With r2SCAN meta-GGA, we obtain for an O atom (bonded to 2 Ga and 1 Zn; 3.44 Å from the defect) at interstitial H (charge -1; as a hydroxyl; nearest metals Ga at 2.6 Å, In at 2.9 Å, In at 3.0 Å, Ga at 3.8 Å and Zn at 3.8 Å) in low-density non-crystalline InGaZnO4 (mass density 4.75 g/cm³) (remark: such values missed their lab check; a learned potential made the glass; metals trap two of the electrons, and in HSE06 such forms are almost never as stable as charge +1) an electric quadrupole coupling constant C_Q of the O-17 nucleus of 5.40 MHz and an EFG asymmetry parameter η of 0.43.